a-SiO2 with a surface fluorine concentration of 4.1 at./nm², etch step (*O)2SiF2 + CF2(g) → (*O)SiF2-CF2-*O (CF2 inserting into the Si-O back bond; once the site has reacted with 1 HF), starting coordination of one Si at the site: 2 F at 1.56, 1.57 Å + 2 O at 1.60, 1.60 Å, scissile bond 1.60 Å, A_cell = 1.45 nm² by r2SCAN+rVV10 (remark: one patch of a glass that a learned potential made; one site of one small amorphous model; the surface is metastable, as it has a lower form; charges from the smooth valence density) -> transition-state Bader charge q of the reacting silicon atom 3.25 e, transition-state Bader charge q of the reacting oxygen atom -1.43 e, transition-state Bader charge q of the reacting carbon atom 1.18 e
clean Co(0001), reaction F* + SiF3* → SiF4 (ligand's removal by a reducing agent's fragment; following SiF4 → SiF3* + F*; the grafted Si is bonded to one Co of the surface), 0.84 nm² supercell by r2SCAN+rVV10 -> transition-state Bader charge of the reacting Si atom 2.82 e, transition-state Bader charge of the reacting F atom -0.84 e
otherwise H-passivated C(110) diamond surface, reaction H(g) + SiH2Cl* → SiH2* + HCl(g) (abstraction by a radical) at a surface C atom, C-H at a neighbouring site, 1.07 nm² periodic surface cell by r2SCAN+rVV10 -> transition-state Bader charge of the reacting Si atom 2.46 e, transition-state Bader charge of the reacting Cl atom -0.58 e, transition-state Bader charge of the reacting H atom 0.05 e